PBEsol predicts that Ti2MnFeIr2Al2 (P-4m2, No. 115) (lattice fixed to that of Hf2MnFeIr2Al2) has a net magnetic moment μ of 0.12 Bohr magnetons per atom. TM predicts that MnFe2Sn3 (Cmmm, No. 65) (remark: doubtful) has a net magnetic moment μ of 0.09 Bohr magnetons per atom. WC predicts that AlB2-type CrB2 (P6/mmm) has a net magnetic moment μ of 0.39 Bohr magnetons per atom. HISS predicts that Mn6Te5S (R3) (+0.8% uniaxial strain along [11-20]) has a net magnetic moment μ of 0.00 Bohr magnetons per atom.